Task: estimate the Boltzmann equation in r²SCAN result for δ1-ZnLiPO$_4$.
Answer: relative coherence contribution to the lattice thermal conductivity at 300 K (BTE, r2SCAN) 3.18 %, r2SCAN Boltzmann-transport lattice thermal conductivity anisotropy (highest/lowest direction) at 300 K 1.32, lattice thermal conductivity along the least conductive direction at 300 K (r2SCAN) 6.28 W/(m·K), mean relative spectral width of the phonon modes at 300 K from Boltzmann transport theory at the r²SCAN level 1.82 % and Tr(κ$_L$)/3 at 300 K from DFT (r2SCAN) and the Boltzmann transport equation 7.37 W/(m·K)